Calculated properties

the reaction Ru(cymene)(tmm)(g) + 14 (CH3)2NNH2(g) → Ru(s) + 14 CH3NCH2(g) + 14 HCN(g) + 24 H2(g) (cymene: p-cymene, tmm: trimethylenemethane) was studied in RPBE//rev-vdW-DF2 (remark: this method missed its lab check, putting depositions too far uphill), where its electronic reaction energy equals 20.11 eV, its reaction free energy with each gas at 1 bar (200 °C) equals -12.53 eV, its reaction free energy with each gas at 1 bar (300 °C) equals -17.88 eV and its reaction free energy with each gas at 1 bar (400 °C) equals -23.30 eV. the reaction 1/2 [RhCl(PF3)2]2(g) + 1/3 AlH3(N(CH3)3)(g) → Rh(s) + 1/3 AlCl3(g) + 1/3 N(CH3)3(g) + 2 PF3(g) + 1/2 H2(g) was studied in r2SCAN+rVV10//rev-vdW-DF2 (remark: this method missed its lab check, putting depositions too far uphill), where its electronic reaction energy equals 0.59 eV, its reaction free energy with each gas at 1 bar (200 °C) equals -1.28 eV, its reaction free energy with each gas at 1 bar (300 °C) equals -1.63 eV and its reaction free energy with each gas at 1 bar (400 °C) equals -1.98 eV. the reaction Mo((CH3)3CN)2Cl2(g) + 8 O2(g) → Mo(s) + 8 CO(g) + N2(g) + 2 HCl(g) + 8 H2O(g) was studied in rev-vdW-DF2 (remark: this method missed its lab check, putting depositions too far uphill), where its electronic reaction energy equals -20.44 eV, its reaction free energy with each gas at 1 bar (200 °C) equals -28.40 eV, its reaction free energy with each gas at 1 bar (300 °C) equals -29.92 eV and its reaction free energy with each gas at 1 bar (400 °C) equals -31.43 eV. the reaction Ir(CH2CHCHCH2)Cp(g) + 1/2 H2(g) → Ir(s) + CpH(g) + CH2CHCHCH2(g) was studied in r2SCAN+rVV10//rev-vdW-DF2 (remark: this method missed its lab check, putting depositions too far uphill), where its electronic reaction energy equals -0.54 eV, its reaction free energy with each gas at 1 bar (200 °C) equals -1.09 eV, its reaction free energy with each gas at 1 bar (300 °C) equals -1.21 eV and its reaction free energy with each gas at 1 bar (400 °C) equals -1.33 eV.